Crystal	Symmetry	Case	Functional	Remark	Magnetization M [μ_B/atom]
AlNiCl6	C2/m	(100)-plane biaxial strain: +3%	HSEsol	-	0.1
C4H12Br4CuN2	C2/c	pressurized to 12 GPa	HSE06+D3	-	0.0
In2AgMnTe4	I-42m	(001)-plane biaxial strain: -1.5%	LDA	-	0.5
WVNbTaTe8	Cm	(100)-plane biaxial strain: +1.5%	r²SCAN	doubtful	0.1
RhIrSrO6	P-31m	-	LDA	-	0.1
Co2Fe3	P-3m1	(0001)-plane biaxial strain: -3%	BEEF-vdW	-	2.3
MnCoO2F2	Cmmm	-	HSE06	not the ground state	1.0
Re4Fe2CoNi3	P4mm	-	LDA	-	0.5
CoIr2Zr4	R-3m	(0001)-plane biaxial strain: -1%	r²SCAN	-	0.2
CoRh4Si2	R-3m	up-up-down magnetic order	optB86b-vdW	-	0.1
Al2FeV3C2	P3m1	(0001)-plane biaxial strain: -1%	SOGGA	-	0.2
VHf2S6	R-3	-	LDA	-	0.1